Calculated properties

With r2SCAN+rVV10, we obtain for an 8-layer stack of H-MoTe2 in AbA BcB CaC AbA BcB CaC AbA BcB stacking (sites lettered from the bottom, anions in capitals) (remark: not checked against measurements) a mean electrostatic potential at layer 8's atoms minus layer 7's (from the bottom) of -56.5 mV and an electron transfer upward from layer 7 to layer 8 of 1.62 ×10¹² cm⁻². Calculations on an 8-layer MoS2 slab with the stacking sequence AbA BcB CaC AbA BcB CaC AbA BcB (sites lettered from the bottom, anions in capitals) with LDA (remark: not checked against measurements) yield a mean electrostatic potential at layer 8's atoms minus layer 7's (from the bottom) of -96.1 mV.